HSE06 hybrid DFT predicts that monoclinic Y4CuIn [P2_1/m] has a density of states within about 0.4 eV of the Fermi level of 0.634 states/eV per atom.